[r2SCAN+rVV10] Sn2P2S6 (R-3): ΔH_f = -0.36 eV per atom